Computed values

compound; case; theory; remark; net Hirshfeld spin moment of the cluster [μB]
Ni_6 cluster on the clean GaN(10-10) surface; most stable of the structures adsorbed flat; r2SCAN+rVV10; the flat form isn't level; 0.2